Calculated properties

Within r2SCAN+rVV10, a bilayer of GaSe-type GaInTe2 (Te-Ga-In-Te from the bottom) sliding from AbbA BccB to AbbA CaaC stacking (sites lettered from the bottom, anions in capitals) (remark: not checked against measurements) is found to have a magnitude of the electrostatic potential step across a lone GaSe-type GaInTe2 layer on this lattice of 0.125 V, a Δ(V_vac,top − V_vac,bottom) of 74.0 mV, a switchable vertical polarization in 2D (half the absolute difference in areal dipole density between the two states) of 0.327 pC/m, an interlayer binding energy (in AbbA BccB stacking) of 14.54 meV/Å², a sliding barrier (out of AbbA BccB stacking) of 21.48 meV per unit cell and a sliding barrier per area (out of AbbA BccB stacking) of 1.422 meV/Å².